First-principles data

With r²SCAN, we obtain for hexagonal Sn2RuTi6 in No. 189 a ρλ along the worst axis of 38.4 ×10⁻¹⁶ Ω m².

With r²SCAN+rVV10, we obtain for Ba3Bi4O in P21/c a number of electrons in occupied 2p states per O atom of 5.2 and an occupied O 2p band centre relative to the VBM of -2.89 eV.

With r²SCAN, we obtain for trigonal Zr2MgSc2 in No. 164 an imaginary dielectric function ε2 (interband only) at 3 eV of 11 and an imaginary dielectric function ε2 (interband only) at 5 eV of 5.6.

With r²SCAN with spin–orbit coupling, we obtain for orthorhombic NiNaRbAs2 in No. 63 a spin splitting of the valence band of 0.00 meV, a spin-splitting parameter α of the valence band of 0.00 eV Å, a spin splitting of the conduction band of 0.00 meV and a spin-splitting parameter α of the conduction band of 0.00 eV Å.

Calculations on orthorhombic MoV2O8 in No. 35 with GW (G0W0@r²SCAN) yield a calculated smallest direct gap of 2.63 eV, a Z_VBM of 0.71, a quasiparticle renormalization factor Z at the CBM of 0.74, a calculated Eg (with SOC) of 2.19 eV and a calculated minimum vertical band gap in the presence of SOC of 2.63 eV.

With r²SCAN with spin–orbit coupling, we obtain for tetragonal FeVNb2 in No. 123 a magnetocrystalline anisotropy K of -0.29 MJ/m³ and a magneto-crystalline anisotropy energy E_MCA of -0.11 meV per magnetic atom.

Calculations on SrPdAl2 in Cmcm with r²SCAN yield a bandwidth of hyperbolic dispersion of 0.00 eV and an average interband dielectric loss factor ε″ over the 800–2500 nm band of 31.

With r²SCAN, we obtain for LaNpO2Te in Cmcm an atomic volume of 21.6 Å3/atom.